Computed values

Compound & Case & Functional & Remark & Activation energy of non-dissociative desorption at 400 °C (Arrhenius) [eV] & log10 of the molecular desorption rate constant in s⁻¹ at 250 °C & log10 of the molecular desorption rate constant in s⁻¹ at 400 °C & log10 of the molecular desorption rate constant in s⁻¹ at 550 °C \\
\hline
hydroxylated monoclinic ZrO2(-111), with 4.5 bridging OH per nm² & MoCl5 adsorbed on a full inhibitor layer of aniline (bound by aniline + OH* → C6H6N* + H2O; 2.3 per nm²), 1.33 nm² cell & transition-state theory on rev-vdW-DF2//r2SCAN+rVV10 & not checked against measurements; with estimated vibrations & 1.42 & 3.5 & 6.6 & 8.5 \\